* non-crystalline Zn₂SiO₄, reaction Zn-O + NH3 → Zn-NH2 + H-O of one molecule with one Zn-O bond, at one 3.35 Å bond picked for a low transition state, with the attacked Zn bonded to 3 O, and the leaving O to 1 Si and 2 Zn at angles of 65°, 113° and 139° to the bond, with the molecule beside it, before it reacts: r2SCAN+rVV10 (remark: a learned potential made the glass; other bonds change too) distance from the attacked Zn to the leaving O 3.16 Å, distance from the attacked Zn to the molecule's N 2.00 Å, distance from the molecule's N to the transferred H 1.03 Å, distance from the leaving O to the transferred H 2.21 Å